First-principles data

HSE06+BSE predicts that MgTlInCl4 in Cm has a binding energy of the lowest zero-momentum exciton of 0.783 eV, a lowest bright exciton energy of 2.920 eV and a n(589 nm) with excitonic effects of 2.332.

HSE06+BSE predicts that CsTaO3 (cesium tantalate) in R-3 has a binding energy of the lowest zero-momentum exciton of 1.258 eV, a lowest bright exciton energy of 4.534 eV and a n(589 nm) with excitonic effects of 1.968.

HSE06+BSE predicts that Sr2AlO3H in I4mm (-3% biaxial strain in the (110) plane) has a binding energy of the lowest zero-momentum exciton of 0.672 eV, a lowest bright exciton energy of 5.387 eV and a n(589 nm) with excitonic effects of 2.030.

HSE06+BSE gives Mg3Nb2O8 in C2/m a binding energy of the lowest zero-momentum exciton of 1.695 eV, a lowest bright exciton energy of 4.707 eV and a n(589 nm) with excitonic effects of 1.970.

G0W0+BSE gives Cs2MgI4 in I4/mmm a binding energy of the lowest zero-momentum exciton of 0.680 eV, a lowest bright exciton energy of 4.468 eV and a n(589 nm) with excitonic effects of 1.907.

HSE06+BSE gives Rb2H2Se in C2/c a binding energy of the lowest zero-momentum exciton of 0.923 eV, a lowest bright exciton energy of 3.310 eV and a n(589 nm) with excitonic effects of 2.193.

HSE06+BSE gives SrBi2Ga2O7 in R32 a binding energy of the lowest zero-momentum exciton of 0.736 eV, a lowest bright exciton energy of 3.763 eV and a n(589 nm) with excitonic effects of 2.107.

HSE06+BSE predicts that HfSiO4 (hafnium silicate) in I41/amd has a binding energy of the lowest zero-momentum exciton of 1.020 eV, a lowest bright exciton energy of 6.523 eV and a n(589 nm) with excitonic effects of 2.020.